Computed values

[DFT (r2SCAN)] Si8BC6N [Pm, No. 6], no spin: volumetric mass density = 3.18 g/cm3, cohesive energy of the solid = 6.17 eV atom⁻¹, DOS(E_F) = 0.028 per eV per atom
[DFT (r2SCAN)] Ta7CrFe8Sb8 [F-43m, No. 216], (110) surface: γ_surf = 1.9 J/m²
[DFT (r2SCAN)] TiNb6MoC8 [Fm-3m, No. 225]: computed band-gap energy = 0.0 eV
[DFT (PBEsol)] potassium ferrate (K2FeO4) [Pnma, No. 62], compare: mixture: PBEsol band gap = 1.04 eV
[DFT (r2SCAN)] BaLaScZrO6 [Pc, No. 7] (remark: without LO-TO splitting): maximum zone-center phonon frequency (no LO-TO splitting) = 727 1/cm
[DFT (r2SCAN)] molybdenum dinitride (MoN2) [P63/mmc, No. 194]: atomic volume = 9 Å3/atom
[r2SCAN's bands fitted to HSE06's (with spin-orbit coupling)] RhIrS3 [R-3], temperature: 600, bands: hse06, carriers: holes, doping: 19: E_CBM − E_VBM of the bands used (HSE06+SOC) = 1.57 eV
[r2SCAN, from the optical spectrum] LiCu2S2 [I-42d]: intraband plasma energy ħω_p = 3.91 eV